Calculated properties

MgSc5N6 in C2/m, #12 / r2SCAN / elastic constant C46 -8.9 GPa
SrLa2WO7 in P21/c, #14 / r2SCAN / elastic constant C46 -5.1 GPa
Sc4AsP3 in Cmmm, #65 / r2SCAN / elastic constant C11 185 GPa / elastic constant C12 38.8 GPa / elastic constant C13 74.7 GPa / elastic constant C22 222 GPa / elastic constant C23 38.9 GPa / elastic constant C33 184 GPa
Rh2Ge in Pnma, #62 / r2SCAN / elastic constant C11 247 GPa / elastic constant C12 173 GPa / elastic constant C13 187 GPa / elastic constant C22 341 GPa / elastic constant C23 195 GPa / elastic constant C33 336 GPa
Cu2GaSeS2 in Cc, #9 / r2SCAN / elastic constant C46 -10.7 GPa
BaCu2SnS4 (CBTS) in C2, #5 / r2SCAN / elastic constant C44 18.4 GPa / elastic constant C55 12.4 GPa / elastic constant C66 26.5 GPa / elastic constant C15 -1.7 GPa / elastic constant C25 -4.4 GPa / elastic constant C35 -0.1 GPa
SrNi4In in F-43m / r2SCAN / elastic constant C11 159 GPa / elastic constant C12 90.4 GPa / elastic constant C44 46.3 GPa
Al19CrO30 in P1, #1 / r²SCAN+U / elastic constant C11 493 GPa / elastic constant C12 138 GPa / elastic constant C13 148 GPa / elastic constant C22 479 GPa / elastic constant C23 126 GPa / elastic constant C33 502 GPa
Sm2Cr2C3 in C2/m / r2SCAN / elastic constant C44 43.5 GPa / elastic constant C55 79.6 GPa / elastic constant C66 87.7 GPa / elastic constant C15 -27.0 GPa / elastic constant C25 13.6 GPa / elastic constant C35 27.1 GPa
BaYPt2Zn2 in P-3m1 / r2SCAN / elastic constant C11 112 GPa / elastic constant C12 78.0 GPa / elastic constant C13 53.4 GPa / elastic constant C33 78.6 GPa / elastic constant C44 18.6 GPa / elastic constant C14 3.0 GPa
CsCd4P3 in P4/mmm, #123 / r²SCAN+rVV10 / elastic constant C11 87.1 GPa / elastic constant C12 20.4 GPa / elastic constant C13 18.7 GPa / elastic constant C33 48.2 GPa / elastic constant C44 14.6 GPa / elastic constant C66 21.9 GPa
PdSnS in Pca21 / r2SCAN / elastic constant C44 38.9 GPa / elastic constant C55 45.6 GPa / elastic constant C66 41.1 GPa
YInTe3 in Ama2, #40 / r²SCAN+rVV10 (remark: elastically unstable) / elastic constant C11 55.0 GPa / elastic constant C12 10.1 GPa / elastic constant C13 14.9 GPa / elastic constant C22 18.7 GPa / elastic constant C23 4.2 GPa / elastic constant C33 53.4 GPa
Ba2Zn2SnAs4 in C2/m, #12 / r²SCAN+rVV10 / elastic constant C11 82.5 GPa / elastic constant C12 33.3 GPa / elastic constant C13 32.2 GPa / elastic constant C22 90.7 GPa / elastic constant C23 47.1 GPa / elastic constant C33 91.2 GPa
Fe2NiGaN in P4/mmm, #123 / r2SCAN / elastic constant C11 344 GPa / elastic constant C12 78.3 GPa / elastic constant C13 103 GPa / elastic constant C33 351 GPa / elastic constant C44 77.2 GPa / elastic constant C66 73.0 GPa
Y6PdSe2S3 in C2/m, #12 / r2SCAN / elastic constant C44 74.8 GPa / elastic constant C55 34.9 GPa / elastic constant C66 36.4 GPa / elastic constant C15 15.2 GPa / elastic constant C25 -13.5 GPa / elastic constant C35 -9.1 GPa
Sr3CaPd in Cm, #8 / r2SCAN / elastic constant C11 28.5 GPa / elastic constant C12 12.3 GPa / elastic constant C13 9.7 GPa / elastic constant C22 38.1 GPa / elastic constant C23 14.2 GPa / elastic constant C33 24.7 GPa
Cr2Ni3B6 in Amm2, #38 / r2SCAN / elastic constant C44 162 GPa / elastic constant C55 162 GPa / elastic constant C66 163 GPa
C6H10MnN8O in P-1 / r²SCAN+rVV10 / elastic constant C24 -1.9 GPa / elastic constant C25 2.4 GPa / elastic constant C26 -5.8 GPa / elastic constant C34 -5.0 GPa / elastic constant C35 -4.4 GPa / elastic constant C36 -1.9 GPa
Ca2BiTaO6 in Cmc21, #36 / r2SCAN / elastic constant C44 27.7 GPa / elastic constant C55 27.5 GPa / elastic constant C66 9.8 GPa
BaLaAuSe3 in Cmcm, #63 / r²SCAN+rVV10 / elastic constant C11 99.5 GPa / elastic constant C12 37.8 GPa / elastic constant C13 22.0 GPa / elastic constant C22 66.4 GPa / elastic constant C23 32.0 GPa / elastic constant C33 89.2 GPa
LaPd2Pt3 in P6/mmm, #191 / r2SCAN / elastic constant C11 268 GPa / elastic constant C12 137 GPa / elastic constant C13 121 GPa / elastic constant C33 284 GPa / elastic constant C44 62.2 GPa
Sc2HfCo3 in P4/mmm, #123 / r2SCAN / elastic constant C11 230 GPa / elastic constant C12 67.6 GPa / elastic constant C13 62.7 GPa / elastic constant C33 219 GPa / elastic constant C44 69.4 GPa / elastic constant C66 71.2 GPa
PrP2 (praseodymium diphosphide) in P21/c, #14 / r2SCAN / elastic constant C11 135 GPa / elastic constant C12 44.6 GPa / elastic constant C13 51.7 GPa / elastic constant C22 136 GPa / elastic constant C23 49.8 GPa / elastic constant C33 153 GPa
Ba6BiSb2P in P21/c, #14 / r²SCAN+rVV10 / elastic constant C46 -0.7 GPa
NaFe3V3O12 in P1, #1 / r²SCAN+U / elastic constant C11 190 GPa / elastic constant C12 71.4 GPa / elastic constant C13 67.5 GPa / elastic constant C22 140 GPa / elastic constant C23 55.2 GPa / elastic constant C33 122 GPa
ZnBeS2 in Pna21, #33 / r2SCAN / elastic constant C44 42.4 GPa / elastic constant C55 41.1 GPa / elastic constant C66 49.7 GPa
WO(P2O7) in C2/m, #12 / r²SCAN+rVV10 / elastic constant C46 -12.7 GPa
La6GeAs3S2 in C2/m, #12 / r²SCAN+rVV10 / elastic constant C44 69.7 GPa / elastic constant C55 36.5 GPa / elastic constant C66 32.7 GPa / elastic constant C15 18.3 GPa / elastic constant C25 -9.1 GPa / elastic constant C35 -7.4 GPa
Ni3GeS4 in C2 / r2SCAN / elastic constant C44 41.5 GPa / elastic constant C55 37.3 GPa / elastic constant C66 54.7 GPa / elastic constant C15 -8.8 GPa / elastic constant C25 1.1 GPa / elastic constant C35 13.3 GPa
CrPSeS3 in C2/m / r²SCAN+rVV10 / elastic constant C46 0.3 GPa
Y11Ni4Al9 in Cmmm, #65 / r2SCAN / elastic constant C44 43.7 GPa / elastic constant C55 57.9 GPa / elastic constant C66 38.4 GPa